Calculations on Ca2MnRuO6 in C2/m with r2SCAN+U yield a net moment of 0.10 μB per atom.

With r²SCAN, we obtain for La6RhIr in P-31c a net moment of 0.00 μB per atom.

With r2SCAN+U, we obtain for SrCu₃Zr₄O₁₂ in Im-3 a net moment of 0.00 μB per atom.

With r2SCAN+U, we obtain for Li₂PbPuBr₈ in P-1 a net moment of 0.33 μB per atom.

With r²SCAN, we obtain for MgIrCu in Imma a net moment of 0.10 μB per atom.

With r2SCAN+rVV10, we obtain for GdYO2Br2 in P4mm a net moment of 0.00 μB per atom.

Calculations on KCuNpS3 in Cmcm with r²SCAN yield a net moment of 0.50 μB per atom.

With r²SCAN, we obtain for Zr₃Ti₂Bi₃ in P6₃/mcm a net moment of 0.17 μB per atom.

With r²SCAN, we obtain for VFeCo₄Ga₂ in R-3m a net moment of 0.00 μB per atom.

Calculations on Re₂PCl₁₃ in P2₁/m with r2SCAN+rVV10 yield a net moment of 0.00 μB per atom.

With r2SCAN+U, we obtain for KFe₃(SeO₄)₂(OH)₆ in R-3m a net moment of 0.19 μB per atom.

With r2SCAN+rVV10, we obtain for Y₂ScSb₂ in P4/mbm a net moment of 0.18 μB per atom.

Calculations on PbGdCuS3 in Cmcm with r²SCAN yield a net moment of 0.00 μB per atom.

With r²SCAN, we obtain for Fe₄Ni₁₅Ir in P4/mmm a net moment of 1.22 μB per atom.

With r²SCAN, we obtain for Sr2Rh4InSb3 in P-4m2 a net moment of 0.06 μB per atom.

With r²SCAN, we obtain for HfCo₄B in P6/mmm a net moment of 0.00 μB per atom.

Calculations on HfZr3Fe4 in P4/mmm with r²SCAN yield a net moment of 0.00 μB per atom.

With r²SCAN, we obtain for Ba₇Pt₃ in P6₃mc a net moment of 0.04 μB per atom.

With r²SCAN, we obtain for Sc₆N₂S in C2/m a net moment of 0.00 μB per atom.

Calculations on Na₃Mg₂NpSe₆ in C2/m with r²SCAN yield a net moment of 0.00 μB per atom.

With r2SCAN+rVV10, we obtain for Cs₂RbPtO₂ in Pnnm a net moment of 0.00 μB per atom.

Calculations on Th₆Cd₂₃ in Fm-3m with r²SCAN yield a net moment of 0.07 μB per atom.

Calculations on VMoCr2 in F-43m with r²SCAN yield a net moment of 0.02 μB per atom.

With r²SCAN, we obtain for TiCoCuIn in F-43m a net moment of 0.00 μB per atom.